Within rev-vdW-DF2, Br atom transfer from adsorbed SiBr4 to the Si-terminated (112) surface of tetragonal WSi2, leaving SiBr3* is found to have a Br-Si distance in the transition state (breaking bond) of 2.45 Å, a magnitude of the transition state's imaginary frequency (rigid slab) of 88 cm-1, a net Bader charge on the adsorbate in the transition state of -0.41 e and a zero-point correction to the forward barrier of -0.04 eV.
Within rev-vdW-DF2, Br atom transfer from adsorbed SiBrI3 to the Si-terminated (112) surface of tetragonal MoSi2, leaving SiI3* is found to have a Br-Si distance in the transition state (breaking bond) of 2.37 Å, a magnitude of the transition state's imaginary frequency (rigid slab) of 44 cm-1, a net Bader charge on the adsorbate in the transition state of -0.29 e and a zero-point correction to the forward barrier of -0.02 eV.